YIr4Sn6 (I-42m) / r2SCAN / Y 4d orbital occupancy per atom: 1.9 / EF-referenced center of mass of the occupied Y 4d partial DOS: -3.36 eV / Ir 5d orbital occupancy per atom: 8.2 / EF-referenced center of mass of the occupied Ir 5d partial DOS: -3.52 eV / Sn 5s orbital occupancy per atom: 1.4 / EF-referenced center of mass of the occupied Sn 5s partial DOS: -8.44 eV
LaCu2In5 (No. 71) / r2SCAN / average Bader volume of La: 26.0 Å^3 / average Bader volume of Cu: 17.4 Å^3 / average Bader volume of In: 23.6 Å^3
Tl3Mg2UTe6 (C2/m) / r2SCAN+rVV10 / maximum spin moment within an atomic sphere: 1.80 μB
Y6BS5 (No. 12) / r2SCAN / B-site Vzz: 0.03 ×10²¹ V/m²
PdPtAgAl (P4mm) / r2SCAN / average volume per atom: 15.1 Å³/atom
CrNi2Ir2 (No. 71) / r2SCAN / ⟨q_Bader⟩(Cr): 1.02 e / ⟨q_Bader⟩(Ni): 0.15 e / ⟨q_Bader⟩(Ir): -0.66 e
Na3SrEu2Sb3 (Amm2) / r2SCAN+rVV10 / average volume per atom: 30.5 Å³/atom
Ba2Pd4SnGe3 (No. 115) / r2SCAN / C11: 125 GPa / C12: 46.5 GPa / C13: 70.5 GPa / C33: 96.4 GPa / C44: 33.8 GPa / C66: 18.1 GPa